Be in solid solution in TaN (tantalum mononitride) [P-62m] (rich limits set by the pure elements or spontaneous vacancies, ignoring other compounds) was studied in r²SCAN (remark: this method missed its lab check; may not be converged with the cell's size; this route is in doubt), where its equilibrium activation energy of diffusion by Ta vacancies, from its most stable site (Ta-rich) equals 7.09 eV and its equilibrium activation energy of diffusion by Ta vacancies, from its most stable site (N-rich) equals 4.39 eV.